DFT results

| formula | symmetry | case | theory | remark | result |
|---|---|---|---|---|---|
| rhombohedral BaZnCuSi | R3m | - | GGA-PBEsol | - | average volume per atom 21.5 Å^3/atom |
| orthorhombic Al2NP | Pmc2_1 | (010) biaxial strain, ε = -3% | r²SCAN | - | average volume per atom 14.2 Å^3/atom |
| orthorhombic AlAg | Pmmn | - | r²SCAN | - | D_calc 6.846 g/cm³; nearest-neighbor distance averaged over all atoms 2.700 Å; a 3.042 Å; lattice constant b 3.924 Å; cell length c 5.479 Å; mean distance between the silver site and the 11 closest atoms 2.846 Å |
| orthorhombic ordered Cs0.6Li0.4I | Imm2 | - | r²SCAN | - | average volume per atom 42.7 Å^3/atom |
| orthorhombic Al3Ga2PAs4 | Imm2 | P = 0.5 GPa | HSE | - | average volume per atom 22.3 Å^3/atom |
| MoW3O12 | Cm | - | r²SCAN | - | ΔH_f -2.25 eV atom⁻¹ |
| hexagonal Ga5Si | P-62m | same cell size and shape as Al5Si | GGA-PBEsol | - | D(E) averaged from about 0.2 eV below to about 0.2 eV above E_F 0.394 states/eV per atom; Drude plasma energy ħω_p averaged over directions 13.26 eV; bare in-plane plasma frequency ω_p,ab 13.34 eV; intraband plasma energy for polarisation parallel to the c axis 13.10 eV; mean ρ_0 × λ over crystal directions 4.660 10⁻¹⁶ Ω m²; (ρλ)_ab 4.625 10⁻¹⁶ Ω m² |
| Cu3Ga2Al | P4/mmm | - | HSE | without LO-TO splitting | highest optical phonon frequency at Γ 311 cm⁻¹ |
| tetragonal YAgS2 | P-42_1m | - | GGA-PBEsol | - | average volume per atom 21.0 Å^3/atom |
| tetragonal RhCu4 | I4/m | - | r²SCAN | - | ΔH_f 0.02 eV atom⁻¹ |
| tetragonal HfNi2Cu | P4/mmm | - | OFR2 | - | D(E) averaged from about 0.2 eV below to about 0.2 eV above E_F 0.297 states/eV per atom; average electron speed at the Fermi level 5.692 10⁵ m/s |
| tetragonal SrVNiAs2 | I-4m2 | - | MACE-MPA-0 (machine-learned potential) | - | elastic stiffness c44 23.62 GPa; Voigt-Reuss-Hill Poisson ratio ν_VRH 0.300; longitudinal sound velocity v_l (polycrystalline) 4.091 km s⁻¹; speed of sound (shear waves, polycrystal) 2.188 km s⁻¹; Debye temperature from elastic constants 268.2 K |